formula	space group	theory	calculated largest energy gap near the Fermi level [eV]	calculated E_LUMO − E_HOMO [eV]
ordered CdSe₀.₁₂₅Te₀.₈₇₅	P3m1	HSE06	1.306	1.306